DFT results

Compound & Space group & Theory & Remark & E$_{form}$ [eV per atom] \\
\hline
Ca2AgInS4 & Cm & LDA & doubtful: it includes the strain energy of another functional's geometry & -1.24 \\
Hf2SnS2Se4 & P3m1 & r2SCAN+D3(BJ) & - & -1.26 \\
AuBa$_2$Sb & R$\bar{3}$m & r2SCAN & - & -1.12 \\
ScYCs$_2$S$_4$ & P$\bar{3}$m1 & MS-PBEl & - & -1.82 \\
In$_4$Rh$_3$ & Cmmm & PET-OMAD-S (machine-learned potential) & - & -0.41 \\
Pt$_3$S & Cmcm & r2SCAN & - & -0.02 \\
Pb$_5$C$_4$Ge & Cm & PET-OMAD-S (machine-learned potential) & - & 1.30 \\
Lu3Ni2O6 & I4/mmm & r2SCAN & - & -2.76 \\
Zn$_2$Cd$_3$MgSe$_6$ & P1 & r2SCAN & - & -0.90 \\
Al$_4$InAs$_3$P$_2$ & Imm2 & PBEsol & - & -0.42 \\
CsKS2 & Imm2 & r2SCAN+D3(BJ) & - & -1.15 \\
Ag$_2$Pd$_3$Mg & P$\bar{3}$m1 & rSCAN & doubtful: it includes the strain energy of another functional's geometry & -0.33 \\